Calculated properties

lanthanum silver arsenide (La3Ag3As4) [I-43d] by r2SCAN meta-GGA → net magnetization 0.0 Bohr magnetons per atom